Simulation summary

Calculations on K2Li2ThS4 (C2/m, No. 12) with GGA-PBEsol yield a Debye temperature from elastic constants of 250.2 K. Calculations on SnSiS4 (I-4) with GGA-PBEsol yield a Debye temperature from elastic constants of 225.1 K. Calculations on CaAu2In (P4/mmm, No. 123) with vdW-DF-cx yield a Debye temperature from elastic constants of 198.2 K. With GGA-PBEsol, we obtain for Cs2Cd2OSe2 (C2/m, No. 12) a Debye temperature from elastic constants of 170.7 K. With SevenNet-0 (machine-learned potential), we obtain for InAl2NP2 (Cm) a Debye temperature from elastic constants of 384.5 K. With r²SCAN, we obtain for Sr2CdO3 (Imm2) a Debye temperature from elastic constants of 409.4 K. Calculations on BaPdGe2 (R-3m, No. 166) with GGA-PBEsol yield a Debye temperature from elastic constants of 223.7 K. With GGA-PBEsol, we obtain for AlVO4 (C2/m, No. 12) a Debye temperature from elastic constants of 635.6 K.